Computed values

TiSi2 (Fddd), C at a vacancy trap on the Si sublattice, vacancy creation plus C insertion beside 3 Si and 1 Ti, CH4 dissociating to supply C and give off H2, removed Si at the pure element's chemical potential | r²SCAN (remark: not checked against measurements) | E_sol (no ZPE): 4.29 eV | solution energy E_sol including zero-point energy: 3.71 eV
OH-containing amorphous SiO2 (OH/Si molar ratio 1/6, cell composition Si36O75H6), one Ar atom, guest in the most stable position of one cell, its centre 3.29 Å from the nearest atom of the empty glass, nearest guest–host pair Ar–O at 3.30 Å | r²SCAN+rVV10 (remark: not checked against measurements; the glass is a bond-switching model) | insertion energy (from the gas phase, negative when bound): -0.26 eV | zero-point energy correction to the solution energy: 0.01 eV